* CsTlO2 (R-3m): GGA-PBEsol calculated band gap E$_g$ 1.1 eV
* orthorhombic lanthanum yttrium oxide (Pnma), +1.2% biaxial strain in the (001) plane: DD-r2SCANH calculated band gap E$_g$ 7.3 eV
* SrAuGaN (P4/nmm): HISS+SOC calculated band gap E$_g$ 0.0 eV
* Cs2Zn2SnTe4 (C2/m), on the lattice of Cs2Cd2SnTe4: HSE06 calculated band gap E$_g$ 1.0 eV
* ordered CdS$_{0.2}$Se$_{0.4}$Te$_{0.4}$ (R3m): HSE12s+SOC calculated band gap E$_g$ 0.0 eV
* YAlCO (P63mc): GW (G₀W₀@HSE06) calculated band gap E$_g$ 2.6 eV
* KTlInNbTe4 (I222): PBE0 calculated band gap E$_g$ 2.2 eV
* Y2CS (R3m), -2.25% biaxial strain in the (11-20) plane, other dimensions held: GLLB-SC calculated band gap E$_g$ 1.2 eV
* Sc3Sb2Se (Immm): optB88-vdW calculated band gap E$_g$ 0.0 eV
* Au$_2$HPS$_4$ (P1), +1% biaxial strain in the (001) plane: SOGGA11-X calculated band gap E$_g$ 4.9 eV
* B2 Ru2 Tb1 (I4/mmm), uniaxially strained by -1% along [110]: HSEsol calculated band gap E$_g$ 0.0 eV
* AuAsTe (Cm): HSE06+D3(BJ) calculated band gap E$_g$ 0.0 eV